crystal; system; theory; remark; IR intensity per cell with the field normal to the surface [km/mol]
α-quartz SiO2(0001) with a geminal silanol density of 9.7 nm⁻²; "band of the rock of CH3 bonded to Si (the highest in wavenumber of 3 such; 3 modes per cell) at the reacting site after the step O-H* + SiMe3(NMe2) → O-SiMe3* + HNMe2, 1.4 nm² cell"; DFT-PBEsol; "not checked against measurements; the product may have lower forms"; 130